Q: What does LDA give for monoclinic ordered ScTa0.5Nb0.5O4 (space group P2, no. 3) (+1.2% uniaxial strain along [100]) (remark: doubtful)?
A: The average electron effective mass is 1.98 m0.

Task: estimate the r²SCAN result for Zr3TiO8 (space group P4/mmm) (remark: doubtful).
Answer: average electron effective mass 1.96 m0

Q: What does r²SCAN+rVV10 give for hexagonal SnZnSe2 (space group P-6m2, no. 187)?
A: The average electron effective mass is 0.60 m0.

Q: What does PBEsol give for monoclinic PbCd2S3 (space group Cc, no. 9)?
A: The average electron effective mass is 0.75 m0.

Q: What does LDA give for rhombohedral ordered In1.5Al0.5O3 (space group R3, no. 146)?
A: The average electron effective mass is 0.18 m0.

Task: estimate the PBEsol result for tetragonal LuTaO4 (space group P-4m2, no. 115) (remark: doubtful).
Answer: average electron effective mass 0.67 m0

Task: estimate the PBE result for PbAs2S4 (space group Pnma) (at 4 GPa).
Answer: average electron effective mass 0.26 m0

Q: What does PBE give for monoclinic NaAg4Br5 (space group C2/m, no. 12)?
A: The average electron effective mass is 0.22 m0.

Q: What does r²SCAN+D3(BJ)-ATM give for ZrGeSi2O8 (space group Pm)?
A: The average electron effective mass is 0.76 m0.

Task: estimate the PBE result for monoclinic ordered CdS0.125Se0.875 (space group Pm, no. 6) (+1.5% shear strain between [100] and [010]).
Answer: average electron effective mass 0.08 m0

Q: What does optB88-vdW give for hexagonal MoSeTe (space group P-6m2, no. 187)?
A: The average electron effective mass is 0.74 m0.

Task: estimate the revTPSS result for rhombohedral ordered Ge1.5Si1.5N4 (space group R3, no. 146) (-3.6% uniaxial strain along [0001]).
Answer: average electron effective mass 0.36 m0